Computed values

Compound; Space group; Method; Crystallographic density Dx [g/cm³]; Decomposition energy (negative if stable) [meV/atom]; Cohesive energy of the solid [eV/atom]
Cs4SnTe4; I-42m; r2SCAN+rVV10; 4.30; 25; 2.90